Simulation summary

| Compound | System | Functional | d(Si–Si) at the TS (bond formed) [Å] | Transition-state interatomic distance of the Cl–Si bond made in the reaction [Å] | R(Si-Cl) in the transition-state geometry, bond broken [Å] | Lower bound on the imaginary frequency of the transition state [1/cm] |
|---|---|---|---|---|---|---|
| otherwise H-terminated 3C-SiC(001)-(2×1) surface | reaction SiCl3CH3(g) → SiCl2CH3* + Cl* (dissociative adsorption) at the two atoms of one dimer (bare Si and bare Si), 1.52 nm² surface cell | r2SCAN+rVV10 | 3.35 | 2.28 | 2.25 | 79 |